bare α-Al₂O₃(0001) slab, etch step Br2(g) → Br (on 1 Al) + Br (on 1 O), with the surface's O-Al formed (Br2 breaking its Br-Br bond), 1.37 nm² supercell / r2SCAN+rVV10 (remark: not checked against measurements) / adsorption energy before reaction (negative if bound) -0.78 eV / reaction energy (from the separated reactants to the product) -0.62 eV
InGaZnO₄ (R3m) doped with germanium to 4.9×10²⁰ atoms/cm³ (4% of the zinc sites), crystal with separate Ga and Zn layers, neutral dopants in a periodic supercell, undoped r2SCAN lattice parameters, without SOC / LAK on r2SCAN geometries (remark: not checked against measurements) / Fermi level above the conduction band edge (undoped host with as many electrons in jellium) 1.109 eV
Sc(Me-amd)Cp2 adsorbed on Sc/Si-terminated ScSi(010) (axes c < a < b), Me-amd: N,N'-dimethylacetamidinate / rev-vdW-DF2 (remark: an adsorbate's ring lies on the surface, and has nearly left its metal; some starts fell apart, so it may be short-lived) / zero-point energy change on adsorption -0.01 eV / net Bader charge on the adsorbate -1.27 e / work function change on adsorption (one adsorbate per 1.6 nm²) -0.11 eV / highest harmonic wavenumber of the adsorbate 3213 cm-1
indiffusion of atomic fluorine at the nickel/silicon-terminated NiSi(111) surface, axis convention b < a < c, the least-bound F of an adlayer with θ(F) = 10.4 nm⁻² (8 per cell), other F atoms remaining on the surface, hop from the preferred adsorption site to the preferred site 0–2.15 Å deep / rev-vdW-DF2 + harmonic transition-state theory (remark: not checked against measurements; metastable, as a structure with a displaced host atom lies lower; the saddle leads to a state with another adatom moved) / log10 of the rate constant in s⁻¹ (200 °C) -22.0 / log10 of the rate constant in s⁻¹ (300 °C) -15.9 / log10 of the rate constant in s⁻¹ (400 °C) -11.7
baddeleyite (O₂Zr), C_O, O site in a shell of 4 Zr, mean radius 2.21 Å, charge states 0 and -1 with net moments of 0 μB and 1 μB respectively, the 0 state being metastable / DD-r2SCAN (remark: one charge is never the lowest (negative U); a lower electronic state was found; one vibration describes it poorly; such values missed their lab check) / Huang Rhys factor (charge 0, from the geometry of charge -1) 31 / effective phonon energy (charge 0, along the 0/-1 configuration coordinate) 48 meV / effective phonon energy (charge -1, along the 0/-1 configuration coordinate) 39 meV
transition state for the gas-phase protolysis reaction WF₆ + CH₃SH → W(CH₃S)F₅ + HF, singlet PES / ωB97X-D3(BJ) / W-F distance (breaking bond) 2.18 Å / W-F Mayer bond order (breaking bond) 0.47 / H-S distance (breaking bond) 1.63 Å / H-S Mayer bond order (breaking bond) 0.49 / W-S distance (forming bond) 2.52 Å / W-S Mayer bond order (forming bond) 0.83
a-In-Ga-O (cation ratio In:Ga = 3:1), O atom (bonded to 3 In and 1 Ga; 3.44 Å from the defect) at interstitial H (charge -1; as H on metal; nearest metals Ga at 1.7 Å, In at 2.0 Å, Ga at 2.6 Å, In at 3.6 Å and Ga at 3.7 Å) / LAK on r2SCAN geometries (remark: such values missed their lab check; a learned potential made the glass; usually not the lowest form at this charge) / quadrupole coupling C_Q of ¹⁷O 2.51 MHz
dissociation of adsorbed SiH₂I₂ into SiHI₂* and H* on Si-terminated WSi₂(112) (tetragonal phase) bearing 9.6 CO per nm², 1.24 nm² surface supercell / harmonic transition-state theory on rev-vdW-DF2 (remark: this method missed its lab check on clean surfaces' barriers; the layer has a lower arrangement that the search missed; the surface itself rearranges; counts from the reactant's rearranged layer; the search may have missed a lower arrangement of the layer; may include a further rebuilding of the surface; the layer is metastable; only an estimate, as no saddle converged) / log10 of the reaction probability per collision from the gas (300 °C, if the layer doesn't block it) -16.7
a shorted capacitor of polar (Pca21) Hf0.5Zr0.5O2 (001) between RuAl(110) electrodes, 8 cation planes thick, ordered alloy, CsCl-type RuAl strained to fit the film, abrupt single-domain model, polarization counted from cubic fluorite, with 1/2 O added for each outermost cation at its top interface, at the top electrode / TASK on r2SCAN+rVV10 geometries (remark: the same calculation in r2SCAN+rVV10 missed its lab check; includes any change in the interface's bonding) / change in the electron barrier on polarization switching (pointing away from the electrode minus toward it) 0.07 eV
ZrN [Fm-3m], cleavage on the (210) plane, cut between atomic planes 1.03 Å apart, with Zr and N outermost on both sides / r2SCAN meta-GGA (remark: r2SCAN probably overstates the clean faces' magnetism) / rigid separation energy (at a rigid opening of 0.15 Å) 0.169 J/m² / rigid separation energy (at a rigid opening of 0.3 Å) 0.569 J/m² / rigid separation energy (at a rigid opening of 0.45 Å) 1.079 J/m² / rigid separation energy (at a rigid opening of 0.53 Å) 1.368 J/m² / rigid separation energy (at a rigid opening of 0.6 Å) 1.621 J/m² / rigid separation energy (at a rigid opening of 0.8 Å) 2.312 J/m²
4H-SiC [P63mc], interstitial Rh, 4H polytype, charge +3, atom: Rh with 6 C at 2.16 to 2.20 Å and 6 Si at 2.18 to 2.67 Å, part of the defect / r2SCAN ΔSCF (remark: such values missed their lab check, which had only other elements) / initial-state part of the Rh 3d shift (relative to interstitial Rh at charge -1) 4.40 eV
AlN, Hf_Al-V_N, charge +1, spin 1/2, about Cs symmetry, nucleus: Hf with 4 N at 2.04 to 2.88 Å, part of the defect and with the most spin / HSE06 hybrid DFT (remark: hardly checked against measurements for such a metal; the orbital term is left out, and may be large; the isotropic part lacks core polarization) / isotropic ¹⁷⁷Hf hyperfine coupling a 29.4 MHz / axial ¹⁷⁷Hf hyperfine coupling b (A∥ = a + 2b) 27.4 MHz
a free-standing (111) film of 5 cation layers cut from non-polar orthorhombic (Pbcn) HfO2, indexed on a 4.9 × 5.7 × 5.2 Å cell, with 2 H2O taken up on each face per 48 Å² cell / r2SCAN on r2SCAN+rVV10 geometries (remark: not checked against measurements; it may have no barrier to the lower form; only metastable) / energy relative to the bulk monoclinic (P21/c) phase and free H2O at 0 K 166.7 meV per cation
AlSb [F-43m, #216], Mg_Al at the Sb core of the 30° Shockley partial dislocation, Burgers vector 1/6⟨112⟩, line along ⟨110⟩, glide plane (111), core structure: glide set, with its core atoms paired along the line, one defect per 17.5 Å of line / r2SCAN meta-GGA (remark: this method missed its lab check in Si; includes the potential of a charged line, which depends on the cell) / binding energy to the dislocation (positive if they attract, Fermi level 0.14 eV above the valence band) 0.46 eV / binding energy to the dislocation (positive if they attract, Fermi level 0.78 eV above the valence band) 0.46 eV
HCl/a-InGaZnO₄ (coverage 12.0 nm⁻², clean starting surface), surface unit cell of 1.16 nm² / r2SCAN+rVV10 (remark: a rebuilt layer, which a real surface needn't reach; one patch of a glass that a learned potential made) / mean Bader charge before the modification (lifted surface O bonded to 2 H of the added atoms) -1.25 e / mean Bader charge after the modification (lifted surface O bonded to 2 H of the added atoms) -1.22 e / mean length of the intact back bonds to Zn before the modification (lifted surface O bonded to 2 H of the added atoms) 1.828 Å / mean length of the intact back bonds to Zn after the modification (lifted surface O bonded to 2 H of the added atoms) 2.023 Å
bixbyite-structure In₂O₃(111) surface hydroxylated with 3.4 bridge-bonded OH per nm², reaction O-GaCl2* + H2O → O-GaCl(OH)* + HCl (co-reactant's ligand exchange; following O-H* + GaCl3 → O-GaCl2* + HCl; the grafted Ga is bonded to one O and one OH of the surface), surface cell area 1.78 nm² / ωB97M-V//r2SCAN+rVV10 (remark: not checked against measurements) / adsorption energy before reaction (negative if bound) -1.08 eV / reaction energy (from the separated reactants to the separated products) 0.65 eV / reaction energy (from the separated reactants to the adsorbed products, before desorption) 0.23 eV / desorption energy of the gaseous product 0.42 eV
gaseous Cr(CO)4(PMe3)⁺, quartet, cation of: tetracarbonyl(trimethylphosphine)chromium / ωB97X-D3(BJ) (remark: a ground state's spin is unsure) / zero-point energy 4.012 eV
zinc-blende ZnS [F-43m], vacancy of S next to a vacancy of S, charge 0 / r2SCAN meta-GGA / Bader charge of Zn (one atom 3.5 Å from the defect's centre) 0.88 e / Bader charge of S (one atom 3.6 Å from the defect's centre) -0.93 e / Bader charge of S (one atom 3.7 Å from the defect's centre) -0.93 e / Bader charge of Zn (one atom 3.7 Å from the defect's centre) 0.67 e / Bader charge of Zn (mean over 2 atoms 4.2 Å from the defect's centre) 0.93 e / Bader charge of S (mean over 2 atoms 4.3 Å from the defect's centre) -0.94 e
the reaction Nb(Cp)* → Nb(cyclo[CCHCHCHCH])* + H* on Si-terminated NbSi2(10-12) precovered with 15.6 Si per nm², 1.53 nm² cell / RPBE//rev-vdW-DF2 (remark: the layer has a lower arrangement that the search missed; the saddle has no imaginary mode on a rigid slab; the surface itself rearranges; counts from the reactant's rearranged layer; the layer is metastable; the barrier may be too low, as DFT didn't follow the whole path; the saddle is mainly another motion than the bond's breaking) / energy of the transition state less that on the clean surface, both relative to the gas 0.57 eV
2-atom Ru cluster on Ge(100)-(2×1):H with one H on each dimer atom, minimum-energy geometry found, adsorbate–surface reaction allowed / r2SCAN+rVV10 (remark: an atom lies within the surface; it reacts with the surface, and a lower structure may well be missing) / shortest Ru-Ru distance within the cluster 2.99 Å / net Bader charge on the cluster -0.36 e / adhesion energy against the free cluster frozen in this shape (positive if bound) 7.92 eV
extra iron atom in an interstitial position near the (001) Si/SiO₂ boundary (atomistic model 2), 1.5 Å into Si from interface 1, 4 O bond(s) at q = +2, 6 Si bond(s) at q = -2 / HSE06 hybrid DFT (remark: one site in one model; includes a wider rearrangement of the stack; the defect moves or rebonds away from this site; a charge may be bound only by the small cell; includes rebonding) / vertical level above valence band of Si (charge 0 to +1) 0.43 eV / relaxation energy after the vertical transition (charge 0 to +1) 0.65 eV / mass-weighted displacement ΔQ between the charge states (+1/0) 16.4 amu^½ Å
argutite (GeO₂), Al_Ge-Si_Ge, charge 0, spin 1/2, about Cs symmetry, nucleus: O with 1 Si at 1.78 Å and 2 Ge at 1.89 to 1.95 Å, 2.54 Å from the atom with the most spin, mean of 2 alike / HSE06 hybrid DFT / isotropic ¹⁷O hyperfine coupling a -3.21 MHz / axial ¹⁷O hyperfine coupling b (A∥ = a + 2b) -5.52 MHz / quadrupole coupling eQVzz/h of ¹⁷O 6.96 MHz / field-gradient asymmetry η 0.03 / net spin on the atom (in its Voronoi cell) 0.028 electrons / net s spin on the atom (in its PAW sphere) 0.001 electrons
*CH₃CH + *O → *CH₂CH + *OH on Ir(100) / harmonic transition-state theory on r2SCAN+rVV10//rev-vdW-DF2 (remark: the same calculation in rev-vdW-DF2 missed its lab check on barriers) / log10 of the forward rate constant in s⁻¹ (200 °C, per site at unit coverages) 4.0 / log10 of the forward rate constant in s⁻¹ (300 °C, per site at unit coverages) 5.5 / log10 of the forward rate constant in s⁻¹ (400 °C, per site at unit coverages) 6.6 / log10 of the backward rate constant in s⁻¹ (300 °C, per site at unit coverages) -0.4
InAlP₂ in the P-4m2 structure with 6.25% substitution of Al by Ge (6.8×10²⁰ cm⁻³), ordered alloy, periodic dopants in charge state q = 0, undoped lattice parameters from r2SCAN, w/o SOC / r2SCAN meta-GGA (remark: not checked against measurements) / computed mean energy of the minority-spin Ge s level in the gap (above the valence band edge) 1.87 eV / computed bottom of the minority-spin Ge s level in the gap (above the valence band edge) 1.72 eV / computed top of the minority-spin Ge s level in the gap (above the valence band edge) 1.98 eV / filling of the minority-spin Ge s level in the gap 2 % / share on Ge of the minority-spin Ge s level in the gap 27 %